{"compound": "amorphous InGaZnO4", "system": "O atom (bonded to 1 In and 2 Ga; 2.89 Å from the defect) at an O vacancy (charge +2; the missing O was bonded to 3 In and 1 Ga; nearest metals In at 2.2 Å, Ga at 2.2 Å, In at 2.4 Å, In at 2.9 Å and Zn at 3.5 Å)", "method": "r2SCAN", "remark": "not checked against measurements; a learned potential made the glass; without the cell's charged background, about 0.2 eV higher per unit of positive charge; with the core hole its sign may differ", "initial-state contribution to the O 1s binding energy shift from the average over O atoms in the defect-free film [eV]": 0.31, "initial-state O 1s core-level binding energy shift relative to the same atom in the defect-free structure [eV]": 0.30}